Q: What does r2SCAN+rVV10 give for ZrCl4 adsorbed on bare β-Si3N4(10-10) (coverage 0.76 per nm², reacted: split into ZrCl2 (on N and Si) and 2 × Cl (on Si), 2 Zr-Cl bonds opened) (remark: not checked against measurements; other products may be lower)?
A: The adsorption energy with surface reaction, referenced to the gas-phase molecule (exothermic negative) is -6.75 eV.